Calculated properties

Cs2YNi4Ge4 (space group I4/mmm) by r²SCAN+rVV10 -> total magnetic moment per atom 0.0 μB/atom
Pr2O3 (space group Ia-3) by r2SCAN -> shear modulus μ 50 GPa, Young's modulus (Y) 132 GPa
Pt4Er3 (space group R-3, no. 148) by r2SCAN -> bulk modulus B0 131 GPa
Re2MgN4(20-25) slab (space group P63/mmc, no. 194) by r2SCAN -> surface energy 2.1 J m-2
CaLu2ZrSeS5 (space group P1) by r2SCAN -> r2SCAN electronic dielectric constant 6.55
beta-GaS (space group P63/mmc, no. 194) by r²SCAN+rVV10 -> ρ_calc 3.91 g/cm3, ΔE vs. competing phases -92 meV per atom, cohesive energy 3.83 eV per atom [experimental value: density 3.86 g/cm³ (hexagonal (lamellar))]
W2Bi2O9 (space group Pbcn, no. 60) by r2SCAN -> total magnetic moment per atom 0.0 μB/atom
KNiCr4S8 (space group C2/m), (40-1) surface by r2SCAN -> surface energy 0.6 J m-2